1. O dangling bond with one Ge backbond close to the interface of GeO2 on Ge(111), d = 5.3 Å into a-GeO2 from interface 2, EF − EV(Ge) = 0, H2-molecule chemical potential: r2SCAN (remark: one site in one model; not checked against measurements) formation energy from the H-passivated site (charge -1) 2.12 eV